Simulation summary

PBEsol on HSE06 geometries gives Be on Ga's site next to Mn on Ga's site in wurtzite GaN in P63mc (charge -1, spin 2, about Cs symmetry, nucleus: Mn with 4 N at 1.92 to 2.04 Å, part of the defect and with the most spin) (remark: not checked against measurements) a quadrupole coupling eQVzz/h of ⁵⁵Mn of 65.3 MHz.